* cyclodecasulfur (elemental sulfur): HSE06+D3(BJ) calculated smallest valence-to-conduction band gap at the same k-point 3.136 eV
* MgBeHg₂Te₄ in P3m1, No. 156: HLE17 calculated smallest valence-to-conduction band gap at the same k-point 0.757 eV
* Na₂TlNbO₄ in I-42m, No. 121, biaxially strained by +2% in the (110) plane: DD-RSH-CAM calculated smallest valence-to-conduction band gap at the same k-point 5.862 eV
* Cs₃TlF₆ in I4/mmm, No. 139: LDA calculated smallest valence-to-conduction band gap at the same k-point 4.197 eV
* YAuOS in Cmme, No. 67: mBEEF calculated smallest valence-to-conduction band gap at the same k-point 0.561 eV
* C₅H₅ClIN in P2₁/m, No. 11, uniaxially strained by -1.5% along [001]: r2SCANh calculated smallest valence-to-conduction band gap at the same k-point 3.045 eV
* NaHg₂GaSe₃S in Cm, No. 8, fixed AgHg₂GaSe₃S cell: evGW0@r2SCAN calculated smallest valence-to-conduction band gap at the same k-point 1.417 eV
* BaSn₂O₃ in C2/c, No. 15, under 2 GPa pressure: HSE06 calculated smallest valence-to-conduction band gap at the same k-point 2.236 eV
* In2Al2NAs3 in Pmm2, on the lattice of In2Al2NP3: HSE06 (remark: doubtful) calculated smallest valence-to-conduction band gap at the same k-point 0.366 eV
* C₂₀H₁₈ in C2, No. 5, biaxially strained by +2.4% in the (001) plane: rVV10 calculated smallest valence-to-conduction band gap at the same k-point 3.025 eV
* Bi₂WO₆ (bismuth tungsten oxide) in Aea2, No. 41: r2SCAN calculated smallest valence-to-conduction band gap at the same k-point 2.311 eV
* IrSbTe in P213: r2SCAN calculated smallest valence-to-conduction band gap at the same k-point 1.338 eV
* Ba3VN3 in Cmcm: GW (G₀W₀@HSE06) calculated smallest valence-to-conduction band gap at the same k-point 0.826 eV
* CsClF₂ in P6₃/mmc, No. 194: HSE06 calculated smallest valence-to-conduction band gap at the same k-point 5.618 eV, C11 17.93 GPa, C12 10.28 GPa, C13 9.87 GPa, C33 15.26 GPa, C44 -0.87 GPa
* Ti₂ZnBr₄ in C2/m, No. 12, fixed Ti₂HgBr₄ cell: HSE06 calculated smallest valence-to-conduction band gap at the same k-point 0.724 eV
* MnInSi in Pnma, on the lattice of MnAlSi: HSEsol calculated smallest valence-to-conduction band gap at the same k-point 1.736 eV
* chalcopyrite copper aluminum selenide, uniaxially strained by +0.5% along [001]: HSE06 calculated smallest valence-to-conduction band gap at the same k-point 2.300 eV, hole effective mass mh* harmonically averaged over directions 0.479 m_e, strain energy Es 0.072 meV atom⁻¹, uniaxial stress (+ tensile, − compressive) 0.222 GPa; vs experiment: unstrained CuAlSe2 (chalcopyrite, I-42d): band gap 2.67 eV
* C₆F₁₅P in R-3, No. 148, under 4.5 GPa pressure: LDA calculated smallest valence-to-conduction band gap at the same k-point 4.641 eV
* ScInS₃ in Cmc2₁, No. 36: HSE06+D3(BJ) calculated smallest valence-to-conduction band gap at the same k-point 2.810 eV, optical transition energy (median) 6.235 eV
* CaMgCu₂As₂ in P-3m1, No. 164: HSE06 calculated smallest valence-to-conduction band gap at the same k-point 0.909 eV
* low-temperature monoclinic barium bismuth oxide in P2₁/c, No. 14, biaxially strained by +1% in the (001) plane: r2SCAN calculated smallest valence-to-conduction band gap at the same k-point 1.200 eV
* orthorhombic lanthanum orthotantalate, uniaxially strained by +3% along [100]: PBEsol calculated smallest valence-to-conduction band gap at the same k-point 3.166 eV
* MgPbZn₂Se₂S₂ in Cm, No. 8: r2SCAN calculated smallest valence-to-conduction band gap at the same k-point 2.328 eV
* Al₄CO₄ (aluminium tetraoxycarbide) in Cmc2₁, No. 36, uniaxially strained by +1% along [001]: r2SCAN+D4 calculated smallest valence-to-conduction band gap at the same k-point 4.504 eV
* Mg₂SnSiN₄ in I-42m, No. 121, under 3 GPa pressure: optB88-vdW calculated smallest valence-to-conduction band gap at the same k-point 2.105 eV
* Ba2AuN in R-3m: HSE06 calculated smallest valence-to-conduction band gap at the same k-point 1.157 eV
* C₇H₆N₄Se₃ in P-1, No. 2: HSE06+D3 calculated smallest valence-to-conduction band gap at the same k-point 2.548 eV
* SrAu2GeO4 in I222, -3% uniaxial strain along [010]: HSE06 calculated smallest valence-to-conduction band gap at the same k-point 2.034 eV, strain energy Es 6.049 meV atom⁻¹, uniaxial stress (+ tensile, − compressive) -3.700 GPa
* C₁₄H₁₆P₂S₆ in P-1, No. 2, under 4 GPa pressure: MGGAC calculated smallest valence-to-conduction band gap at the same k-point 0.639 eV
* CF₅NS₂ in P-1, No. 2, under 6 GPa pressure: HSE06+D3 calculated smallest valence-to-conduction band gap at the same k-point 4.486 eV
* C₁₀H₁₂N₂ in P2₁/c, No. 14, under 0.5 GPa pressure: CAM-B3LYP calculated smallest valence-to-conduction band gap at the same k-point 7.967 eV
* BaPdO3 in P63/mmc: BEEF-vdW calculated smallest valence-to-conduction band gap at the same k-point 1.600 eV